- Cu2HgSnTe2S2 (C2), (001) surface, ending in half a plane of Hg over Te: r²SCAN+rVV10 average surface energy 0.48 J/m^2, azimuthally averaged mean surface stress (tensile > 0) 0.5 N/m
- CdInSbTe (R3m), Te on Sb's site: r²SCAN+rVV10 with HSE06 band edges charge-state transition level (0/+) referenced to the VBM 0.81 eV, charge-state transition level (0/+) under the CBM 0.00 eV
- B-Ta₂O₅, Pt incorporated on the Ta sublattice: HSE06 (remark: further charges may be stable) zero-phonon transition energy for electron capture by the q = 0 defect 3.27 eV, Franck–Condon shift for electron capture at charge 0 1.34 eV, ⟨ħω⟩ (e⁻ capture, initial q = 0) 54 meV, HR factor S, lower limit (e⁻ capture, charge state 0) 24.6, classical CC-diagram barrier to nonradiative electron trapping by a defect of charge 0 0.70 eV, Eem (radiative e⁻ capture, initial charge 0) 1.93 eV
- HfₓPt₁₋ₓSe₂ (x = 0.952) (#164), random-alloy phase: r²SCAN+rVV10 volume 25.1 Å³ per atom
- stannite Cu₂HgGeS₄, Hg-on-Cu antisite, at the chemical potential limit most favorable to the defect: r²SCAN with HSE06 band edges energy of formation for net charge +1 with the electron chemical potential at the VBM -0.19 eV, energy of formation for net charge 0 with the electron chemical potential at the VBM 0.88 eV
- monoclinic Mg₂Cd₂TeSe₃ (#5), (001) face, terminated by a half layer of Se, with Mg beneath, from the bulk band edges: HSE06 electron affinity 4.32 eV
- alpha-SnSe, Sn vacancy, at the chemical potential limit most favorable to the defect: r²SCAN+rVV10 with HSE06 band edges (remark: further charges may be stable) energy of formation for net charge +2 with the electron chemical potential at the VBM 1.66 eV, energy of formation for net charge +1 with the electron chemical potential at the VBM 2.21 eV, energy of formation for net charge 0 with the electron chemical potential at the VBM 1.57 eV, energy of formation for net charge -2 with the electron chemical potential at the VBM 1.69 eV
- tetragonal Tm₂MgGe₂ (#127), (001) face, MgGe₂-terminated, with 2 Tm beneath: r2SCAN work function 4.28 eV
- β-Si3N4 (P63/m), P on Si's site next to P on Si's site: r2SCAN (remark: some electrons of P_Si–P_Si(-4) may be the host's own; P_Si–P_Si(-4) may not be converged; some electrons of P_Si(-3) may be the host's own) E_bind (P_Si′′′ + P_Si′ -> (P_Si-P_Si)′′′′, positive = bound) -0.46 eV
- orthorhombic Ba₂LaAlTe₅ (#36), (010) face, Te-terminated, with Te beneath, from the bulk band edges: HSE06 electron affinity 4.41 eV
- triclinic K₄SnO₄ (#2), O vacancy, Wyckoff position 2i (0.03, 0.8, 0.88), at the chemical potential limit that most favours the defect: r²SCAN with HSE06 band edges (remark: further charges may be stable) defect formation energy at mid-gap 0.02 eV
- tetragonal MgGa₂SiAs₄ (#121), vanadium incorporated on the Mg sublattice: r²SCAN with HSE06 band edges (remark: further charges may be stable) emission linewidth at 300 K for hole capture by the 0 charge state 0.25 eV
- Nb2VO6 (P42/mnm), (100) surface, ending in 3 O over Nb2V, from the bulk band edges: HSE06 ionization energy 6.12 eV
- orthorhombic YMnGe (#62), (101) face, YGe-terminated, with Y beneath: r2SCAN work function 3.03 eV
- MoO2 (R3m): r²SCAN+U+rVV10 formation enthalpy -1.77 eV atom⁻¹; vs observed: MoO2 (P21/c): formation enthalpy -588.9 kJ/mol (298 K)
- tetragonal Nb₂Te (#129), (001) face, Te-terminated, with Nb beneath: r²SCAN+rVV10 work function 3.92 eV
- orthorhombic YRhO₃ (#62), (100) face, terminated by 2 O, with Y beneath, from the bulk band edges: r2SCAN ionization energy 4.85 eV
- orthorhombic ZnSnP₁₄ (#62), Ge incorporated on the P sublattice, 8d site (0.02, 0.58, 0.85): r²SCAN with HSE06 band edges (remark: further charges may be stable) zero-phonon transition energy for electron capture by the q = 0 defect 1.33 eV, Franck–Condon shift for electron capture at charge 0 0.29 eV, ⟨ħω⟩ (e⁻ capture, initial q = 0) 21 meV, HR factor S, lower limit (e⁻ capture, charge state 0) 13.9, classical CC-diagram barrier to nonradiative electron trapping by a defect of charge 0 0.93 eV, Eem (radiative e⁻ capture, initial charge 0) 1.04 eV
- cubic ordered Ga₀.₂₅Al₀.₇₅As (#215), (210) face, terminated by Ga (out of GaAl), with a half layer of As, a half layer of Al and 2 As beneath and, on the other side, terminated by a half layer of Al, with a half layer of As, Al (out of GaAl) and 2 As beneath: r2SCAN average surface energy 1.00 J/m^2, onset of empty surface states below the bulk CB edge 0.18 eV, azimuthally averaged mean surface stress (tensile > 0) 0.2 N/m
- 6H-ZnSe, (213̄0) face, terminated by a half layer of ZnSe, with ZnSe beneath, from the bulk band edges: HSE06 ionization energy 6.30 eV; vs observed: ZnSe (F-43m): ionisation energy 6.7 eV (sum of band gap and electron affinity)
- orthorhombic SbO(AsO₄) (#19), interstitial Sb: r²SCAN with HSE06 band edges (remark: further charges may be stable) zero-phonon transition energy for electron capture by the q = +2 defect 2.00 eV, Franck–Condon shift for electron capture at charge +2 1.37 eV, ⟨ħω⟩ (e⁻ capture, initial q = +2) 32 meV, HR factor S, lower limit (e⁻ capture, charge state +2) 43.1, classical CC-diagram barrier to nonradiative electron trapping by a defect of charge +2 0.07 eV
- cubic FeSi₆₄ (#215), (100) face, terminated by 7 Si (out of 8 Si), with FeSi₈ beneath: r2SCAN work function 4.71 eV
- Sr2TbAlSe5 (Cmc21), Mg on Al's site, in the growth that favours it most: r²SCAN+rVV10 with HSE06 band edges energy of formation for net charge +1 with the electron chemical potential at the VBM 0.43 eV, energy of formation for net charge 0 with the electron chemical potential at the VBM 0.75 eV, energy of formation for net charge -1 with the electron chemical potential at the VBM 1.31 eV
- cubic Cu₂O (#224), Mg incorporated on the Cu sublattice neighboring Na incorporated on the Cu sublattice: r2SCAN (remark: the host may rearrange around Mg_Cu–Na_Cu(0); the host may rearrange around Mg_Cu–Na_Cu(-1)) metastable charge-state transition level (-/0) referenced to the VBM 0.62 eV